Simulation summary

| crystal | case | theory | quadrupole coupling eQVzz/h of ¹⁷O [MHz] | net spin on the atom (in its Voronoi cell) [electrons] |
|---|---|---|---|---|
| wurtzite zinc oxide | pair made of a Cu atom occupying a Zn lattice site and a Li interstitial, charge +1, spin 1/2, about C1 symmetry, nucleus: O with 1 Cu at 1.89 Å and 3 Zn at 1.98 to 2.04 Å, 1.89 Å from the atom with the most spin | r2SCAN on HSE06 geometries | -1.81 | 0.097 |